Calculated properties

| Compound | System | Theory | Remark | Solution energy referenced to bulk Ni [eV] | Solution energy relative to a free Ni atom [eV] |
|---|---|---|---|---|---|
| extra Ni atom in amorphous SiOₓ with x = 1.75 | +3 charge state, Fermi level at the middle of the gap, averaged over supercells using the most stable site in each | r2SCAN | not checked against measurements; the glass is a bond-switching model; charge or spin leaves the guest in some cells; an electronic state is unsure | 8.78 | 4.18 |